Computed values

## extra H atom at an interstitial site near the amorphous HfO₂/amorphous In₃GaZn₂O₈ interface, 6.2 Å inside a-HfO₂ from interface 2, coordinated by 1 O (q = +1) or 3 Hf (q = -1), EF = EV of a-In₃GaZn₂O₈, H₂ molecule reference
HISS results
remark: one site in one model; the H stays a proton, with its electrons on the stack's own atoms; a charge may be bound only by the small cell; not checked against measurements
formation energy (charge 0): 2.80 eV

## Al(N(CH3)3) adsorbed on Rh(111) precovered with 11.9 AlF per nm², supercell area of 1.01 nm²
RPBE//rev-vdW-DF2 results
remark: the same calculation in rev-vdW-DF2 missed its lab check on clean surfaces; the layer rearranges into a higher form than its reference, and a lower one may exist; the search may have missed a lower arrangement of the layer
formation energy (against Al(s), CH4(g), NH3(g) and H2(g)): 5.44 eV
change in adsorption energy from the clean surface (positive if weaker): 4.03 eV

## BHN(CH₃)₂(ads) on Mo(111)
rev-vdW-DF2 results
remark: this method missed its lab check
formation energy (against BH3(g), NH3(g), CH4(g) and H2(g)): -1.38 eV

## Ir(Me-amd)(CO) adsorbed on Si-terminated IrSi(011) (axes b < a < c), Me-amd: N,N'-dimethylacetamidinate
RPBE//rev-vdW-DF2 results
remark: the same calculation in rev-vdW-DF2 missed its lab check
formation energy (against Ir(s), CH4(g), NH3(g), H2O(g) and H2(g)): 6.17 eV

## CH3C adsorbed on N/Ti-terminated TiN(100)
rev-vdW-DF2 results
remark: this method missed its lab check
formation energy (against CH4(g) and H2(g)): 2.95 eV

## CH₃CH(C)NC(CH₃)NCH(CH)CH₃(ads) on Co(0001)
rev-vdW-DF2 results
remark: this method missed its lab check
formation energy (against CH4(g), NH3(g) and H2(g)): 7.50 eV

## interstitial molecular N₂ in amorphous In-Ga-Zn-O with In:Ga:Zn of 5:1:3, averaged over sites bordering voids, Fermi level at the bottom of the conduction band, N₂ gas as reference
HISS results
remark: a learned potential made the glass; not checked against measurements; without dispersion
formation energy (charge 0): 1.43 eV

## CCHCHCO(ads) on W(110)
rev-vdW-DF2 results
remark: this method missed its lab check
formation energy (against CH4(g), H2O(g) and H2(g)): 2.31 eV

## adsorbed Mo(OH)Cl₄ on Si-terminated Mo₅Si₃(110)
rev-vdW-DF2 results
remark: this method missed its lab check
formation energy (against Mo(s), HCl(g), H2O(g) and H2(g)): -4.65 eV

## CH₃CH₂CH on a C54 TiSi₂(131) surface terminated by both Si and Ti atoms (indexed with a < b < c)
rev-vdW-DF2 results
remark: this method missed its lab check
formation energy (against CH4(g) and H2(g)): 1.27 eV

## N dopant at the O site of amorphous In-Ga-O with cation ratio In:Ga = 1:2, O site with initial bond lengths O–Ga 1.90, 1.90, 1.97 Å and O–In 2.54 Å, Fermi level at the CBM, chemical potentials from ½N₂ and ½O₂
r²SCAN results
remark: a learned potential made the glass; not checked against measurements, and a related check on crystals missed; one site in one model
formation energy (charge +1): 5.79 eV
formation energy (charge -1): 3.20 eV

## chlorine interstitial (Cl_i) in a-In-Ga-Zn-O with In:Ga:Zn = 5:1:6, at a site where it rests at charge -1 as a chloride ion, with Cl bonded to Ga at 2.56 Å, Zn at 2.61 Å, Zn at 2.75 Å, In at 2.87 Å, In at 2.97 Å, Fermi level at the conduction band minimum, against ½Cl2
HISS results
remark: a learned potential made the glass; not checked against measurements; one site in one model
formation energy (charge -1): -1.21 eV

## chlorine interstitial defect in a-In-Zn-O, In/Zn = 1/3, at a site where it rests at charge -1 as a chloride ion, with Cl bonded to Zn at 2.51 Å, Zn at 2.53 Å, In at 2.71 Å, Zn at 2.75 Å, Fermi level at the conduction band minimum, against ½Cl2
HSE06 (relaxed in HSE06) results
remark: a learned potential made the glass; not checked against measurements; one site in one model
formation energy (charge -1): -0.37 eV

## V_O containing one H in amorphous In_1Ga_4Zn_1O_x, mean across sites, EF at CBM, reservoirs ½O₂ and ½H₂
HSE results
remark: a learned potential made the glass; not checked against measurements; some of its traps are shallow in r2SCAN, and may ionise in a larger cell
formation energy (charge -1): 4.63 eV

## O-vacancy defect near the SiO₂–4H-SiC(11̄00) interface, 4.6 Å into the amorphous SiO2 from interface 2, at a site bonded to 2 Si, Fermi level at the VBM of 4H-SiC, against O2 molecules
HISS results
remark: one site in one model; not converged with the cell's size; not checked against measurements
formation energy (charge +2): 2.47 eV

## Mo(HN(CH3)2)(N(CH3)2)(NH2) adsorbed on Mo/N-terminated β-Mo2N(001)
RPBE//rev-vdW-DF2 results
remark: the same calculation in rev-vdW-DF2 missed its lab check
formation energy (against Mo(s), CH4(g), NH3(g) and H2(g)): 3.87 eV